Calculated properties

Crystal; Case; Theory; Remark; Activation barrier of the forward step, referenced to the local minimum just before the saddle point [eV]; Reverse activation energy relative to the adjacent product-side local minimum [eV]
reaction Al(CH3CH(CH2)CH3)F2* → AlF2* + CH3CH(CH2)CH3* on D023-ZrAl3(110); -; non-spin-polarized r2SCAN+rVV10//rev-vdW-DF2; "the same calculation in rev-vdW-DF2 missed its lab check; these minima needn't be the lowest"; 0.054; 0.040
the reaction SiH3N(C(CH3)(NCH3))(CH3)* → Me-amd* + SiH3* on NiSi(010); Me-amd: N,N'-dimethylacetamidinate; non-spin-polarized r2SCAN+rVV10//rev-vdW-DF2; "the same calculation in rev-vdW-DF2 missed its lab check; these minima needn't be the lowest"; 0.205; 1.198